DFT results

Compound	Space group	System	Theory	Remark	VBM depth below vacuum (semi-local functional) [eV]	Electron affinity (semilocal DFT) [eV]
(1 0 -1)-oriented NaPb2IO6 surface	P21/c	-	r²SCAN+rVV10	-	6.03	2.50
(1 0 0)-oriented Pb3Ti2O7 surface	I4/mmm	against: Si	r²SCAN+rVV10	the crystal distorts in a learned potential	4.89	3.12